r²SCAN run on CsCl-type CaPd finished: E_form = -0.66 eV/atom
r2SCAN+U run on Fe5Cr(PO4)6 (C2/m) finished: E_form = -2.24 eV/atom
PBEsol run on Zr2AlN (P63/mmc) finished: net magnetic moment μ = 0.00 μB/atom
r²SCAN run on NaOsO3 (Pnma) finished: E_form = -1.46 eV/atom